First-principles data

reaction Ir(EtCp)(cod)* → Ir(EtCp)* + cod* on Ir(100), cod: 1,5-cyclooctadiene by RPBE//rev-vdW-DF2 (remark: only an estimate, as no saddle converged; the reactant is unbound in this method, so this means little) -> activation barrier from the adsorbed reactant 3.33 eV
breakdown of CH3OH* into CH3* and OH* on an Ru(0001) surface carrying a preadsorbed Cl layer of 5.9 atoms per nm², slab area 1.02 × 10⁻¹⁴ cm² per cell by rev-vdW-DF2 (remark: this method missed its lab check on clean surfaces' barriers) -> activation barrier from the adsorbed reactant 2.03 eV, reverse activation barrier from the separately adsorbed products 2.05 eV, energy of the transition state relative to the gas-phase reactant 1.14 eV, energy of the transition state less that on the clean surface, both relative to the gas 0.21 eV
breakdown of CCHCHCHCCHCHC* into CHCHCHC* and CCHCHC* on an Rh(111) surface carrying a preadsorbed O layer of 6.0 atoms per nm², slab area 1.01 × 10⁻¹⁴ cm² per cell by optB88-vdW//rev-vdW-DF2 (remark: the same calculation in rev-vdW-DF2 missed its lab check on clean surfaces' barriers; the layer rearranges into a higher form than its reference, and a lower one may exist) -> activation barrier from the adsorbed reactant 1.16 eV
reaction Al(C2H5)(Cp)* → Al(Cp)* + C2H5* on Al/Ru-terminated RuAl(110) by RPBE//rev-vdW-DF2 (remark: an adsorbate's ring lies on the surface, and has nearly left its metal) -> activation barrier from the adsorbed reactant 0.77 eV
Co(PF3)4–H bond-breaking step CoH(PF3)4* → Co(PF3)4* + H* on Si-terminated CoSi2(111) with 2.7 N(CH3)2 nm⁻² preadsorbed, slab area 1.49 × 10⁻¹⁴ cm² per cell by r²SCAN+rVV10//rev-vdW-DF2 (remark: the same calculation in rev-vdW-DF2 missed its lab check on clean surfaces' barriers) -> activation barrier from the adsorbed reactant 0.24 eV, energy of the transition state relative to the gas-phase reactant -0.69 eV, energy of the transition state less that on the clean surface, both relative to the gas -1.05 eV
splitting of BH2OC(CH3)(CHC(CH3)(O))* on Mo(110) into co-product adsorbates acetylacetonate (acac*) and BH2*, acac: acetylacetonate by r²SCAN+rVV10//rev-vdW-DF2 (remark: the same calculation in rev-vdW-DF2 missed its lab check; a lower, chelated state may have been missed) -> activation barrier from the adsorbed reactant 0.50 eV
the reaction SiHCl3* → SiCl3* + H* on Si-terminated TaSi2(10-12) precovered with 15.7 F per nm², 1.53 nm² cell by r²SCAN+rVV10//rev-vdW-DF2 (remark: the same calculation in rev-vdW-DF2 missed its lab check on clean surfaces' barriers; the surface itself rearranges; the layer rearranges into a lower form than its reference; the layer has a lower arrangement that the search missed; counts from the reactant's rearranged layer; the top may be too high, as its layer is in a higher form than the reactant's; the search may have missed a lower arrangement of the layer; may include a further rebuilding of the surface) -> activation barrier from the adsorbed reactant 2.25 eV
reaction Hf(N(CH3)2)3Cp(NH)* → Hf(N(CH3)2)3(Cp)* + NH* on Hf/N-terminated HfN(100) by optB88-vdW//rev-vdW-DF2 (remark: the same calculation in rev-vdW-DF2 missed its lab check; a much lower path may exist) -> activation barrier from the adsorbed reactant 3.21 eV
the reaction CC(O)CHC(CF2)O* → CCCHC(CF2)O* + O* on Al/Cu-terminated θ-CuAl2(101) by rev-vdW-DF2 (remark: this method missed its lab check) -> activation barrier from the adsorbed reactant 0.80 eV